Calculated properties

Calculations on TlH3Br4 (R-3c) with r2SCAN+rVV10 yield a calculated band gap of 4.01 eV.
Calculations on La3Nb2Ge2 (Cmcm) with r²SCAN yield a crystallographic density Dx of 6.69 g cm⁻³, an energy above the convex hull of competing phases of 168 meV/atom, a cohesive energy of the solid of 5.11 eV atom⁻¹ and a density of states at the Fermi level of 0.71 per eV per atom.
With HSE06+D3, we obtain for Be3Te8SeO16F12 (Pm) an atomic volume of 14.2 Å³ per atom.
Calculations on NbSeF2 (R32) with r2SCAN+rVV10 yield an atomic volume of 19.9 Å³ per atom.
Calculations on Pt2TiGe (Pmm2) with r²SCAN yield a crystallographic density Dx of 12.54 g cm⁻³, an energy above the convex hull of competing phases of 96 meV/atom, a cohesive energy of the solid of 5.76 eV atom⁻¹ and a density of states at the Fermi level of 0.42 per eV per atom.
Calculations on V5Mn2Zn3 (Pmm2) with r²SCAN yield a formation energy of -0.10 eV atom⁻¹.
With r²SCAN, we obtain for the (31-1) face of Ca6Mg3Al (P2_1/m) a work function Φ of 3.16 eV.
Calculations on the (110) face of La4As3 (I-43d) with r²SCAN yield a surface energy σ of 0.95 J/m2.
Calculations on La2HfO4 (Pmm2) with r²SCAN yield a formation energy of -3.40 eV atom⁻¹.
When FeOCl (Pmmn) is measured, the density is 3.606 g/cm³ (single crystal, X-ray density). With r2SCAN+U+rVV10, we obtain for FeOCl (Pca2_1) a crystallographic density Dx of 2.96 g cm⁻³.
Calculations on the (10-12) face of Hf2Ti3N4 (P-3m1) with r²SCAN yield a work function Φ of 2.84 eV.
With r2SCAN+U, we obtain for Mg2MnGa2V3O2(PO4)4(OH)F (Pm) a magnetization M of 0.00 μB per atom.
Calculations on GaSi (F-43m) with r²SCAN yield an atomic volume of 21.9 Å³ per atom.
Calculations on NaCa2CuS3 (R3m) with AFQMC on cohesion (against r2SCAN) yield an AFQMC correction to the cohesive energy of -0.08 eV atom⁻¹.
Calculations on Be4NiO5 (Cmc21) with r2SCAN+U yield a modulus of rigidity of 132.6 GPa and a Young's modulus of 331 GPa.
With r²SCAN, we obtain for the (201) face of CaPd4Si2 (P4_2/mnm) a surface energy σ of 1.35 J/m2.
With GGA-PBEsol, we obtain for Ti15CrC13 (R3m) a crystallographic density Dx of 4.91 g cm⁻³, an energy above the convex hull of competing phases of 52 meV/atom and a density of states at the Fermi level of 0.35 per eV per atom.
With r²SCAN, we obtain for CaLa (R-3m) (no spin) a crystallographic density Dx of 3.73 g cm⁻³, a cohesive energy of the solid of 2.92 eV atom⁻¹ and a density of states at the Fermi level of 1.98 per eV per atom.
Calculations on AuGaHfO3 (P2_1/c) with r²SCAN yield a formation energy of -2.46 eV atom⁻¹.
Calculations on Co2RuGa4 (P4/mmm) with r²SCAN yield a maximum magnetic moment on an individual atom of 1.14 Bohr magnetons, a magnetic polarization J of 0.05 T, a Fermi-level spin polarization magnitude of 24 % and a magnetic energy difference ΔE = E_other − EFM (lowest-energy other order) of -20.9 meV per magnetic atom.
Calculations on NiFeHTeO6 (P21) with r2SCAN+U yield a formation energy of -1.30 eV atom⁻¹.
Calculations on YCoTi2N4 (P2_1/m) with r²SCAN yield a crystallographic density Dx of 6.09 g cm⁻³, a cohesive energy of the solid of 6.15 eV atom⁻¹ and a density of states at the Fermi level of 0.181 per eV per atom.
Calculations on Ni3InP5 (Pm) with r2SCAN+rVV10 yield a magnetization M of 0.00 μB per atom.
Calculations on the (213) face of Fe3Ge (I4/mmm) with r2SCAN+rVV10 yield a surface energy σ of 2.18 J/m2.